{"compound": "Ca4Nb4SnGe3", "space_group": "Amm2", "method": "HISS", "remark": "doubtful: it includes the strain energy of another functional's geometry", "ΔH_mix relative to CaNbGe (I4/mmm) and CaNbSn (I4/mmm) [meV/atom]": 10.41}